DFT results

Compound & Symmetry & System & Theory & Mean distance to the closest neighbouring atom [Å] & Film thickness t from the outermost nuclear positions [Å] & Minimum interatomic distance [Å] \\
\hline
(001) AlCaF6 surface & Fm-3m, no. 225 & 12.1 Å thick film & r2SCAN meta-GGA & 1.844 & 11.71 & 1.785 \\
(001) AlAu surface & P4/nmm, no. 129 & 5.3 Å thick film & r2SCAN meta-GGA & 2.563 & 3.068 & 2.563 \\
SrZn2 & P63/mmc & (11-20) surface, 8.7 Å film & r2SCAN meta-GGA & 2.763 & 7.689 & 2.482 \\
(10-11) PtRh surface & R-3m, no. 166 & 4.7 Å thick film & r2SCAN meta-GGA & 2.575 & 3.372 & 2.559 \\
(110) B19 PtTi surface & Pmma, no. 51 & 5.9 Å thick film & r2SCAN meta-GGA & 2.565 & 4.537 & 2.487 \\
(110) CdMgTe2 surface & Pmc21, no. 26 & 11.9 Å thick film & HSE06 hybrid DFT & 2.758 & 9.829 & 2.674 \\
(010) MgS3Zn2 surface & Imm2, no. 44 & 5.8 Å thick film & HSE06 hybrid DFT & 2.302 & 4.155 & 2.266 \\
(010) Fe2Si4Zr3 surface & C2/m, no. 12 & 5.8 Å thick film & r2SCAN meta-GGA & 2.463 & 4.217 & 2.307 \\